Simulation summary

DFT (PBEsol) predicts that the point defect Ge_Si in NiBe4Si (F-43m, no. 216) (1 in 8) (remark: doubtful) has a N(E) within ~0.4 eV of EF of 0.242 states/eV per atom. r2SCAN+rVV10 predicts that Co2NiSi6 (C2/m) has a N(E) within ~0.4 eV of EF of 0.235 states/eV per atom. r2SCAN meta-GGA predicts that a neutral H vacancy (site 2 of 2) in KNaH2S2 (Pm) (36-atom cell) has a total spin magnetic moment of the cell of 1 μ_B and a largest on-site spin moment of 0.661 μ_B. DFT (PBE) predicts that TiTaO4 (Pmn21) (remark: doubtful: it includes the strain energy of another functional's geometry) has an E_form of -2.88 eV per atom. DFT-LDA gives Sn6La10ICl (P-31m, no. 162) (remark: doubtful: it includes the strain energy of another functional's geometry) an E_form of -1.00 eV per atom. HSE06@PBE gives hexagonal zinc selenide a theoretical lowest direct bandgap of 2.338 eV. Experimentally, ZnSe (P63mc) has a band gap of 2.8 eV (wurtzite, 300 K, direct). PET-MAD-S 1.6 (machine-learned potential) predicts that a (001)-oriented surface of titanium nitride (10.5 Å film) has a surface energy per unit area of 1.32 J/m2. Stillinger-Weber (force field) gives ordered CdTe0.25Se0.75 (P-43m, no. 215) a Voigt–Reuss–Hill shear modulus of 27.56 GPa, a Young's modulus E in the Hill approximation of 69.97 GPa, a formation energy referenced to the F-43m phases of CdTe and CdSe of 12.69 meV/atom, a Poisson's ratio (Voigt–Reuss–Hill average) of 0.269, a longitudinal wave velocity of the polycrystalline aggregate of 3.882 km s⁻¹ and a transverse wave speed cT in a polycrystalline solid of 2.182 km s⁻¹.